Calculated properties

| Compound | Space group | System | Method | Remark | Result | measured |
|---|---|---|---|---|---|---|
| Rh(111) at −2% strain, 320 °C, 10000 Pa | - | - | RPBE | counted from water less hydrogen | energy of adsorbed oxygen 0.71 eV | - |
| GaP doped with magnesium to 1.2×10¹⁶ cm⁻³ and strained by +0.44% | - | - | VASP (r2SCAN) | - | binding energy E_b 46.1 meV; rms radial extent 2.45 nm; dopant freeze-out temperature 115 K | - |
| PtAgKCl₆ | R3, No. 146 | - | r2SCAN+rVV10 | - | net magnetic moment μ 0.00 μB/atom | - |
| Cu₄Cs₂O₃(001) | C2/m, No. 12 | another cut | r2SCAN+rVV10 | may be polar | surface energy σ 0.34 J/m^2 | - |
| Na-doped SnS (10^19.85 cm⁻³) grown at 450 °C with an anion share of 0.7 | - | - | HSE (33% exact exchange) defect energies in mass action | in holes, at the solubility limit | log10 of the doping limit in cm⁻³ 19.70 | - |
| Ag₁₁Sb(310) | Cmcm, No. 63 | - | r2SCAN | - | work function Φ 4.45 eV | - |
| BiHf₂(001) | I4/mmm, No. 139 | - | r2SCAN+rVV10 | - | work function Φ 3.46 eV | - |
| W-6Os (ε_glide = −1%, ε_normal = +1%) | - | - | PBE in a virtual crystal | counted from the easy core | screw dislocation hard-core energy 127 meV per b | - |
| BiLi₂K₄Sb | Amm2, No. 38 | - | HSE06+D3 | - | net magnetic moment μ 0.00 μB/atom | - |
| Ti₄Zn₂N₃ | P3̄m1, No. 164 | - | r2SCAN | - | cell volume per atom 11.7 Å³/atom | - |
| Cu₄LaSr₂ | R3̄m, No. 166 | - | PBE | - | net magnetic moment μ 0.00 μB/atom | - |
| NiCuAl2 | P4/mmm | - | r2SCAN | - | ΔH_f -0.47 eV per atom | - |
| AlY(210) | Pm3̄m, No. 221 | - | r2SCAN+rVV10 | perhaps lowered by a distortion | surface energy σ 1.44 J/m^2 | - |
| Si(O)(O)–Si dimer terminated by H₃CO (left) and H (right) at a strain of +1.5% | - | - | VASP (PBE, half hole) | - | O 1s core-level shift 0.48 eV; Si 2p chemical shift for the left atom 2.64 eV | - |
| ZrPbKF₇ | Cmcm, No. 63 | - | r2SCAN | - | net magnetic moment μ 0.00 μB/atom | - |
| N,N,N′,N′-tetramethylsilanediamine at 150 °C | - | - | B3LYP-D3(BJ) | - | reaction energy (oxide surface) -0.69 eV | - |
| high-temperature monoclinic bismuth phosphate | - | - | r2SCAN | - | ΔH_f -2.09 eV per atom | BiPO4 (monoclinic, P21/c): formation enthalpy = -1173 kJ/mol, or -2.026 eV/atom |
| NiBe4Al | F-43m | - | r2SCAN | - | net magnetic moment μ 0.00 μB/atom | - |
| zirconyl sulfate | C2/c, No. 15 | - | r2SCAN | - | D_calc 3.49 g/cc; E_compound − E_competing phases 45 meV/atom; cohesive energy (E_coh) 5.63 eV per atom | - |
| LaPdBi2 | P4/nmm | - | r2SCAN | - | D_calc 10.00 g/cc; E_compound − E_competing phases 23 meV/atom; cohesive energy (E_coh) 3.95 eV per atom; density of states at the Fermi level 0.62 per eV per atom | - |
| NeArAs₄O₆ | Cm, No. 8 | - | vdW-DF3-opt2 | - | net magnetic moment μ 0.00 μB/atom | - |
| AlIn3Sb4 at −0.6% strain | - | - | HSE with spin-orbit coupling, exact exchange interpolated by composition | - | energy of the lowest X or L valley above the Γ valley 0.339 eV | - |
| InK₄Cl₅ | I4/m, No. 87 | - | r2SCAN+rVV10 | - | net magnetic moment μ 0.00 μB/atom | - |
| YInF6 | P-6 | - | r2SCAN+rVV10 | - | ΔH_f -3.65 eV per atom | - |